Simulation summary

Within GGA-PBEsol, antifluorite Li$_{6}$CoO$_{4}$ is found to have a largest spin moment on one atom of 2.326 μB.

Within BEEF-vdW, Y$_{6}$GeP$_{2}$Se$_{3}$ (space group P-1) is found to have a density of states within about 0.4 eV of the Fermi level of 0.295 states/eV per atom.

The (101) surface of CaCu4Zn4 (space group I4/m) (7.6 Å film) was studied in HSE03, where its theoretical band gap equals 0.0 eV.

Within OFR2, Cd$_{\mathrm{Ga}}$ (site 2 of 2) in beta-Ga$_{2}$Se$_{3}$ (space group Cc) (on 1 of 20 sublattice sites) (remark: doubtful: the moment doesn't fit the electron count, so bands are partly filled on this k-mesh) is found to have a net spin moment of the cell of 0.757 μB and a largest spin moment on one atom of 0.205 μB.

Cs$_{2}$K$_{2}$ZnSb$_{2}$ (space group R-3m) was studied in SevenNet-0 (machine-learned potential), where its bulk modulus equals 7 GPa.

The (10-10) surface of Ca2Mg3Zn (space group P63/mmc) (10.6 Å film) was studied in HSE, where its theoretical band gap equals 0.0 eV.

A (100) surface slab of VRh$_{2}$ (thickness ≈ 10 Å, Pt substituted for the outermost Rh) was studied in TM, where its theoretical band gap equals 0.0 eV.

Within HSE, the (100) surface plane of Cs$_{2}$GeCl$_{5}$Br (space group I4mm) (7.3-Å-thick slab) is found to have an electron affinity of 4.0 eV.